Crystal & Symmetry & Method & Lowest optical phonon frequency at Γ (imaginary shown as negative) [cm⁻¹] \\
\hline
rhombohedral CaZn$_{2}$Si & R-3m, no. 166 & DFT (PBEsol) & 50.80 \\